DFT results

Crystal & Symmetry & System & Method & Result \\
\hline
Cr4AgZnSe8 & I-4m2 & - & r2SCAN+rVV10 & near-Fermi-level density of states (DOS, window half-width ≈ 0.4 eV) 0.301 states/eV per atom; electron spin polarization in an energy window around E_F 49.23 %; maximum site-projected spin moment 3.025 μ_B \\
Ca3AuIn3Ge2 & P31m & Au(Ge)[0] center, 27-atom supercell & r2SCAN & near-Fermi-level density of states (DOS, window half-width ≈ 0.4 eV) 0.256 states/eV per atom \\
Ti3Sn & Pm-3m & Ba(Ti) center, site fraction 1/24 & r2SCAN & near-Fermi-level density of states (DOS, window half-width ≈ 0.4 eV) 1.298 states/eV per atom \\
TiZrCN & R3m & O(N) center, site fraction 1/7 & TM & near-Fermi-level density of states (DOS, window half-width ≈ 0.4 eV) 0.304 states/eV per atom \\